We ran transition-state theory on HSE06-D3(BJ)//r2SCAN+rVV10 with a CCSD(T) cluster correction on the reaction N-Zr(C5H5)(NH2)2* + NH3 → N-Zr(NH2)3* + CpH (co-reactant's ligand exchange; following N-H* + ZrCp(NMe2)3 → N-Zr(C5H5)(NMe2)2* + HNMe2 and then N-Zr(C5H5)(NMe2)2* + NH3 → N-Zr(C5H5)(NH2)(NMe2)* + HNMe2 and then N-Zr(C5H5)(NH2)(NMe2)* + NH3 → N-Zr(C5H5)(NH2)2* + HNMe2; the grafted Zr is bonded to one NH of the surface) on (0001) face of β-Si₃N₄ bearing 6.0 NH₂ and 6.0 NH per 100 Å² (cell area 1.50 nm²) (remark: r2SCAN+rVV10 missed its lab check on barriers; a higher saddle may lie on the way) and found that its log10 of the rate of crossing the barrier in s⁻¹ (from the gas at 1 Torr, per free site, 100 °C) is -16.9, its log10 of the rate of crossing the barrier in s⁻¹ (from the gas at 1 Torr, per free site, 200 °C) is -12.7, its log10 of the rate of crossing the barrier in s⁻¹ (from the gas at 1 Torr, per free site, 300 °C) is -10.0, its log10 of the rate of crossing the barrier in s⁻¹ (from the gas at 1 Torr, per free site, 400 °C) is -8.0, its log10 of the rate constant of crossing the barrier in s⁻¹ (from the adsorbed state, 100 °C) is -14.5 and its log10 of the rate constant of crossing the barrier in s⁻¹ (from the adsorbed state, 200 °C) is -8.4.

We ran transition-state theory on rev-vdW-DF2//r2SCAN+rVV10 on the etch step (*O)3Si(OH) + H2O(g) → (*O)2Si(OH)2 + *OH (H2O breaking the Si-O back bond) on a-SiO₂ slab carrying 1.4 free OH per nm² of surface (reaction site: Si, initial bonds to O: 1.62, 1.63, 1.65 and 1.66 Å, bond broken: 1.66 Å, cell area: 1.45 nm²) (remark: r2SCAN+rVV10 missed its lab check on barriers; one patch of a glass that a learned potential made; one site of one small amorphous model; the surface is metastable, as it has a lower form) and found that its log10 of the rate of crossing the barrier in s⁻¹ (from the gas at 1 Torr, per free site, 250 °C) is 2.1, its log10 of the rate of crossing the barrier in s⁻¹ (from the gas at 1 Torr, per free site, 600 °C) is 2.1, its log10 of the rate constant of crossing the barrier in s⁻¹ (from the adsorbed state, 25 °C) is 1.9, its log10 of the rate constant of crossing the barrier in s⁻¹ (from the adsorbed state, 250 °C) is 6.2 and its log10 of the rate constant of crossing the barrier in s⁻¹ (from the adsorbed state, 600 °C) is 8.5.